DFT results

Task: estimate the r2SCAN+rVV10 result for the (332) surface of Hg8In [I4/mmm].
Answer: surface energy 0.50 J m⁻²

Task: estimate the r2SCAN result for the (111) surface of orthorhombic Ca2 Ga2 O5 [Pbca].
Answer: surface energy 1.19 J m⁻²